DFT results

α-In2Se3-type Al2S2Se QL, atomic order S-Al-Se-Al-S (bottom first), relaxed from a polar start, tetrahedral metal below and octahedral metal above
functional: r2SCAN+rVV10
remark: not checked against measurements; another form is lower than the polar one
d_Al–Se for Al with CN = 4: 2.29 Å
d_Al–S for Al with CN = 4: 2.31 Å
d_Al–S for Al with CN = 6: 2.35 Å
d_Al–Se for Al with CN = 6: 2.64 Å